ordered Ta$_{0.25}$Nb$_{0.75}$Ru$_{3}$ in Im-3m, No. 229 was studied in HSE06 hybrid DFT, where its average volume per atom equals 14.3 Å³ per atom.
LaPt$_{2}$PdSi$_{2}$ in P-3m1, No. 164 was studied in PET-OMAD-S (machine-learned potential), where its C44 equals 51.80 GPa, its ν$_{H}$ equals 0.361, its isotropic aggregate V$_{P}$ equals 4.304 km/s, its aggregate shear-wave velocity V$_{S}$ equals 2.006 km/s and its Debye characteristic temperature from elastic data equals 258.2 K.
Mo incorporated on the Ti sublattice in TiNb$_{2}$Cu in P4mm, No. 99 (1 out of 8) was studied in r2SCAN meta-GGA, where its cell length a equals 3.288 Å, its lattice constant c equals 5.966 Å, its mean dopant-site bond length (CN = 14) equals 2.936 Å and its lattice volume change on a per-atom basis equals -0.267 %.
Ti incorporated on the Ta sublattice (next to 8 Mo and 6 Ta) in Ta$_{3}$Mo$_{5}$ in I4mm, No. 107 (1 out of 12) was studied in r2SCAN meta-GGA, where its cell length a equals 4.513 Å, its lattice constant c equals 12.84 Å, its mean dopant-site bond length (CN = 14) equals 2.962 Å and its lattice volume change on a per-atom basis equals -0.330 %.
SnZnGe$_{2}$O$_{6}$(001) in C2/c, No. 15 (film thickness 10.6 Å) was studied in HSE06 hybrid DFT, where its calculated minimum direct band gap equals 3.602 eV.
Within optB88-vdW, a neutral S antisite on the P site in NiPS in Pca2$_{1}$, No. 29 (24-atom supercell, elemental reference states) (remark: doubtful: it includes the strain energy of another functional's geometry) is found to have an E$_{f}$ of 0.03 eV.
A neutral I vacancy (2-fold site) in a sheet of YI3 (32-atom cell) was studied in DFT-LDA, where its cell spin magnetic moment equals 0.999 μB and its largest atomic spin magnetic moment equals 0.471 μB.
Within HISS, the (11-20) surface of RbMgRhCl6 in P312 (9.4 Å film) is found to have a calculated band gap E$_{g}$ of 3.34 eV.
Within r2SCAN meta-GGA, ordered In$_{0.5}$Al$_{0.5}$P$_{0.5}$Sb$_{0.5}$(11-20) in R3m, No. 160 (film thickness 8.4 Å) is found to have a calculated minimum direct band gap of 1.474 eV.
Within r2SCAN meta-GGA, NiGe(10-10) in P6/mmm, No. 191 (film thickness 10.0 Å) is found to have a mean nearest-neighbour distance of 2.398 Å, a slab thickness d between the centres of the outermost atoms of 8.551 Å and a shortest interatomic distance of 2.316 Å.
Within PET-MAD-S 1.6 (machine-learned potential), Sc$_{4}$CSeS$_{2}$ in Cmmm, No. 65 is found to have an aggregate shear-wave velocity V$_{S}$ of 4.179 km/s and a Debye characteristic temperature from elastic data of 533.8 K.
Within DFT-LDA, Al incorporated on the Ga sublattice in Ca$_{3}$Mg$_{2}$Ga in C2/m, No. 12 (1 out of 6) is found to have a near-Fermi-level density of states (DOS, window half-width ≈ 0.4 eV) of 0.711 states/eV per atom.